Calculations on a surface In atom (bonded to 4 O, and to Cl of the adsorbate; 1.2 Å below the adsorbate-free surface's top heavy atom) beside intact adsorbed ZrCl4 on clean surface of InGaZnO4 in the amorphous phase (0.86 nm⁻² coverage) with HSE06 ΔSCF on r2SCAN+rVV10 geometries (remark: its lab check passed, but had no case like this; one small patch, and a learned potential made the glass; its calibration, in a metal, may not carry over) yield an In 3d5/2 core-electron binding energy (CEBE) from the adsorbate-free substrate's vacuum level on a scale anchored to one measured line of 450.77 eV.